Simulation summary

compound, case, theory, interatomic distance between Zr and the ligand's alcohol O [Å], zirconium–amine nitrogen bond length [Å], length of the Zr–O(H) bond [Å], Zr–Ow bond distance [Å]
[Zr(C6H12NO3)(OH)(H2O)] in aqueous solution, "distorted octahedral, singlet, ligand bound by 3 alcohol O and 1 amine N; ligand, in any protonation state: triethanolamine", B3LYP-D4/C-PCM with no outer waters, 2.034, 2.571, 2.021, 2.385